First-principles data

rhombohedral SnPbSSe (space group R3m, rhombohedral) (under an applied pressure of 2 GPa) was studied in DFT (PBE), where its volume equals 26 Å³/atom.